Computed values

## CaGeNi3O8 [R-3m, no. 166]
r2SCAN results
D_calc: 4.56 g/cm³
energy above the lowest-energy combination of other phases: 38 meV atom⁻¹
E_coh: 4.84 eV/atom
DOS at the Fermi level: 0.28 per eV per atom

## BCo6Ni2 [P4/mmm, no. 123]
r2SCAN results
ΔH_f: 0.10 eV/atom

## B3BiSc4 [Cmme, no. 67]
r2SCAN results
D_calc: 5.14 g/cm³
energy above the lowest-energy combination of other phases: 60 meV atom⁻¹
E_coh: 5.32 eV/atom
DOS at the Fermi level: 0.43 per eV per atom

## BiIn5Se [P3, no. 143]
r²SCAN+rVV10 results
D_calc: 7.13 g/cm³
energy above the lowest-energy combination of other phases: 48 meV atom⁻¹
E_coh: 2.79 eV/atom
DOS at the Fermi level: 0.29 per eV per atom